DFT-r2SCAN run on hydrogen solute at the Σ9 (114)[1-10] coincidence-site-lattice symmetric tilt boundary in bcc molybdenum, one segregated atom for every 0.84 nm² of boundary (remark: not checked against measurements) finished: free-surface segregation energy from an interstitial site in bulk Mo (negative if bound) (solute at its most stable site on either fracture surface) = -1.47 eV